{"compound": "(100) Al2IrTi surface", "space_group": "#119", "system": "11.7 Å film", "method": "vdW-DF-cx", "near-Fermi-level density of states (DOS, window half-width ≈ 0.2 eV) [states/eV per atom]": 0.519}